First-principles data

| compound | space group | functional | result |
|---|---|---|---|
| Cr2FeN | Cmcm | DFT-r2SCAN | ħω_p 3.04 eV; square root of the mean-square Fermi velocity 3.09 ×10⁵ m/s; product of resistivity and mean free path 16.9 ×10⁻¹⁶ Ω m²; lowest free-carrier plasma energy 1.03 eV; maximum Drude plasma frequency 4.89 eV; resistivity × MFP along the best axis 6.73 ×10⁻¹⁶ Ω m² |
| IrTi₂N | R3̄m | DFT-r2SCAN | ħω_p 5.35 eV; square root of the mean-square Fermi velocity 4.39 ×10⁵ m/s; product of resistivity and mean free path 8.14 ×10⁻¹⁶ Ω m²; lowest free-carrier plasma energy 3.16 eV; maximum Drude plasma frequency 6.16 eV; resistivity × MFP along the best axis 6.31 ×10⁻¹⁶ Ω m² |
| Sc2MgAu4Sn | R-3m | DFT-r2SCAN | ħω_p 4.25 eV; square root of the mean-square Fermi velocity 5.37 ×10⁵ m/s; product of resistivity and mean free path 15.6 ×10⁻¹⁶ Ω m²; lowest free-carrier plasma energy 4.22 eV; maximum Drude plasma frequency 4.32 eV; resistivity × MFP along the best axis 14.7 ×10⁻¹⁶ Ω m² |
| LaFeSn3 | I4mm | DFT-r2SCAN | ħω_p 3.35 eV; square root of the mean-square Fermi velocity 4.91 ×10⁵ m/s; product of resistivity and mean free path 24.2 ×10⁻¹⁶ Ω m²; lowest free-carrier plasma energy 3.17 eV; maximum Drude plasma frequency 3.43 eV; resistivity × MFP along the best axis 23.4 ×10⁻¹⁶ Ω m² |
| HfCaAs₂ | R3̄m | DFT-r2SCAN | ħω_p 2.01 eV; square root of the mean-square Fermi velocity 5.78 ×10⁵ m/s; product of resistivity and mean free path 71.5 ×10⁻¹⁶ Ω m²; lowest free-carrier plasma energy 1.71 eV; maximum Drude plasma frequency 2.14 eV; resistivity × MFP along the best axis 63.8 ×10⁻¹⁶ Ω m² |
| Cr₈Ta₃Ti | R3m | DFT-r2SCAN | ħω_p 4.12 eV; square root of the mean-square Fermi velocity 3.70 ×10⁵ m/s; product of resistivity and mean free path 11.7 ×10⁻¹⁶ Ω m²; lowest free-carrier plasma energy 3.91 eV; maximum Drude plasma frequency 4.21 eV; resistivity × MFP along the best axis 11.1 ×10⁻¹⁶ Ω m² |
| La3Pt | Cmcm | DFT-r2SCAN | ħω_p 2.79 eV; square root of the mean-square Fermi velocity 2.67 ×10⁵ m/s; product of resistivity and mean free path 18.2 ×10⁻¹⁶ Ω m²; lowest free-carrier plasma energy 2.63 eV; maximum Drude plasma frequency 2.92 eV; resistivity × MFP along the best axis 16.7 ×10⁻¹⁶ Ω m² |
| AgIr₃Sc₄ | R3̄m | DFT-r2SCAN | ħω_p 4.55 eV; square root of the mean-square Fermi velocity 5.07 ×10⁵ m/s; product of resistivity and mean free path 12.6 ×10⁻¹⁶ Ω m²; lowest free-carrier plasma energy 4.53 eV; maximum Drude plasma frequency 4.59 eV; resistivity × MFP along the best axis 12.5 ×10⁻¹⁶ Ω m² |
| Rh4PtZn2Ga | P4/mmm | DFT-r2SCAN | ħω_p 4.34 eV; square root of the mean-square Fermi velocity 3.34 ×10⁵ m/s; product of resistivity and mean free path 9.72 ×10⁻¹⁶ Ω m²; lowest free-carrier plasma energy 4.17 eV; maximum Drude plasma frequency 4.42 eV; resistivity × MFP along the best axis 9.45 ×10⁻¹⁶ Ω m² |
| TaNbMo2 | Fm-3m | DFT-r2SCAN | ħω_p 8.08 eV; square root of the mean-square Fermi velocity 8.69 ×10⁵ m/s; product of resistivity and mean free path 6.81 ×10⁻¹⁶ Ω m² |
| Mn₂Zr₂C₃ | C2/m | DFT-r2SCAN | ħω_p 0.71 eV; square root of the mean-square Fermi velocity 1.70 ×10⁵ m/s; product of resistivity and mean free path 186 ×10⁻¹⁶ Ω m²; lowest free-carrier plasma energy 0.51 eV; maximum Drude plasma frequency 0.90 eV; resistivity × MFP along the best axis 130 ×10⁻¹⁶ Ω m² |
| AuTi₃O | Pm3̄m | DFT-r2SCAN | ħω_p 3.64 eV; square root of the mean-square Fermi velocity 3.21 ×10⁵ m/s; product of resistivity and mean free path 13.2 ×10⁻¹⁶ Ω m²; spin polarisation of the current 2 % |
| Zr₄ScN | C2/c | DFT-r2SCAN | ħω_p 2.00 eV; square root of the mean-square Fermi velocity 1.74 ×10⁵ m/s; product of resistivity and mean free path 23.7 ×10⁻¹⁶ Ω m²; lowest free-carrier plasma energy 1.67 eV; maximum Drude plasma frequency 2.33 eV; resistivity × MFP along the best axis 18.5 ×10⁻¹⁶ Ω m² |
| Al₄IrY | Pmma | DFT-r2SCAN | ħω_p 2.57 eV; square root of the mean-square Fermi velocity 4.24 ×10⁵ m/s; product of resistivity and mean free path 36.8 ×10⁻¹⁶ Ω m²; lowest free-carrier plasma energy 2.54 eV; maximum Drude plasma frequency 2.62 eV; resistivity × MFP along the best axis 34.2 ×10⁻¹⁶ Ω m² |
| AlLa₂Si₃ | Imm2 | DFT-r2SCAN | ħω_p 3.89 eV; square root of the mean-square Fermi velocity 6.36 ×10⁵ m/s; product of resistivity and mean free path 21.6 ×10⁻¹⁶ Ω m²; lowest free-carrier plasma energy 3.39 eV; maximum Drude plasma frequency 4.62 eV; resistivity × MFP along the best axis 16.0 ×10⁻¹⁶ Ω m² |
| AmTaO2N | Ama2 | DFT-r2SCAN | ħω_p 0.58 eV; square root of the mean-square Fermi velocity 1.36 ×10⁵ m/s; product of resistivity and mean free path 250 ×10⁻¹⁶ Ω m²; lowest free-carrier plasma energy 0.49 eV; maximum Drude plasma frequency 0.63 eV; resistivity × MFP along the best axis 198 ×10⁻¹⁶ Ω m² |